Computed values

The recoil ejection of MoF from the surface of initially bare Mo(100), then modified (added F: 2.5 per nm²) (kick along the outward normal to the group MoF as a whole with ligands that it shared with its neighbours, which has 9 Mo-Mo and 1 F-Mo bonds to the surface and whose Mo lies 1.67 Å below the highest atom, 0.79 nm² cell at 0 K, one trajectory after a recoil of 7.908 eV) was studied in r²SCAN molecular dynamics, where its restoring force on MoF at 167.4 fs equals 0.72 eV/Å and its restoring force on MoF at 216.43 fs equals 0.34 eV/Å.